According to PBEsol, the neutral Pd self-interstitial in PtPd₃In₄ (space group R3) (32-atom cell) has a density of states within about 0.4 eV of the Fermi energy of 0.301 states/eV per atom.
At the PBEsol level, Rb3TaSe3Te (space group Cmc21) shows a formation energy from the elements of -0.99 eV per atom.
At the HSE06+D3(BJ) level, CdHg₅S₆ (space group P1) shows a computed maximum gap around the Fermi energy of 2.066 eV and a computed ε(lowest unoccupied) − ε(highest occupied) of 2.066 eV.
At the DD-RSH-CAM level, a neutral Mg antisite on the Mn site in Li₂MgMnF₆ (space group R3) (40-atom cell) shows a computed maximum gap around the Fermi energy of 10.99 eV, a computed ε(lowest unoccupied) − ε(highest occupied) of 10.99 eV, a total spin moment m_s of the cell of 15 μB and a maximum atom-resolved spin moment of 4.526 μB.
According to HSEsol, Li on the Ge site in orthorhombic copper germanium selenide (1 in 5) has a density of states within about 0.4 eV of the Fermi energy of 0.270 states/eV per atom.
At the PET-OMat-S (machine-learned potential) level, Cl on the Se site (site 3 of 4) in MgCd₅Se₄Te₂ (space group P3m1) (1 in 12) shows a substitution energy of 0.00 eV.
At the N12 level, MnFe₂Al₃ (space group P4/mmm) (remark: doubtful: it includes the strain energy of another functional's geometry) shows a formation energy from the elements of -0.44 eV per atom.
At the HISS level, a neutral Ga monovacancy in SrCuGaSi₂ (space group I4̄m2) (25-atom cell) shows a density of states within about 0.4 eV of the Fermi energy of 0.199 states/eV per atom.
According to PBEsol, Pb₂In₃GaO₈ (space group R3̄m) has a hole conductivity effective mass (directional harmonic mean) of 1.033 m0 and a mixing enthalpy with respect to Fd3̄m PbIn₂O₄ and Fd3̄m PbGa₂O₄ of -11.20 meV atom⁻¹.
According to HSE06, the (010) surface of Ti2NbVO8 (space group Imm2) (9.8 Å film) has a magnetic moment per atom of 0.17 μB/atom.
According to PBEsol, the (100) surface of NiAl2 (space group C2/m) (19.2 Å film) has an electron work function of 4.47 eV.
At the rVV10 level, a sheet of MoSeTe (space group Pnnm) (2 layers) shows a computed E_g^dir of 1.086 eV.
According to MS-PBEl, a neutral Au monovacancy in VAu (space group P4/nmm) (32-atom cell) has a density of states within about 0.4 eV of the Fermi energy of 1.039 states/eV per atom.
At the HSE03 level, Na on the Ir site in L10 NbIr (1 in 16) shows a density of states within about 0.4 eV of the Fermi energy of 0.615 states/eV per atom.
At the HSE06 level, Al substituting for Pb in PbTe3 (space group P4/nmm) (1 in 8) shows a density of states within about 0.4 eV of the Fermi energy of 0.375 states/eV per atom.
At the r2SCAN level, beta-plumbic oxide shows a unit-cell parameter a of 4.994 Å, a length of lattice vector c of 3.412 Å, a volumetric mass density of 9.337 g/cm3, a nearest-neighbor distance averaged over all atoms of 2.170 Å and a mean interatomic distance between lead and its 6 nearest neighbouring atoms of 2.178 Å. When it is measured, a = 4.945 Å (β, rutile type) and the density is 9375 kg/m³, or 9.375 g/cm³ (tetragonal, 293 K).
At the HSE06 level, Sc₂ZrO (space group P6₃/mmc) (remark: doubtful: it includes the strain energy of another functional's geometry) shows a formation energy from the elements of -1.51 eV per atom.
At the optB88-vdW level, Ru₂Rh₃Pt₄(001) surface (space group C2/m) (11.6 Å film) shows an electron work function of 5.63 eV.
According to HSE06, the (010) surface of PtNiCu3 (space group Imm2) (3.5 Å film) has a magnetic moment per atom of 0.23 μB/atom.
At the r2SCAN level, a neutral Sr monovacancy in SrNiSi (space group P4/nmm) (24-atom cell) shows an average outward relaxation of the first-neighbor shell around the defect of -0.005 Å and a maximum host-atom displacement of 0.030 Å.
At the r2SCAN level, W on the Cu site (4-fold site) in paramelaconite (Cu₄O₃) (1 in 16) shows a substitution energy of -0.11 eV.
According to PBEsol, Re on the Ta site in trirutile Ta₂VO₆ (1 in 8) (remark: not the ground state; doubtful: the run may have ended in a false, metastable or unconverged electronic or spin state) has a substitution energy of 4.00 eV.
According to PBEsol, Sr₄MgIn₃ (space group R3̄m) has a density of states within about 0.4 eV of the Fermi energy of 0.627 states/eV per atom, an isotropic shear modulus μ (Hill approximation) of 18.60 GPa, a VRH-averaged elastic modulus E of 45.97 GPa, an elastic stiffness coefficient c11 of 62.40 GPa, an elastic stiffness coefficient c12 of 16.11 GPa and an elastic stiffness coefficient c13 of 8.40 GPa.
At the PBEsol level, Sb on the Zn site in wurtz-stannite CZSiS (1 in 4) shows a total spin moment m_s of the cell of 1 μB and a maximum atom-resolved spin moment of 0.264 μB.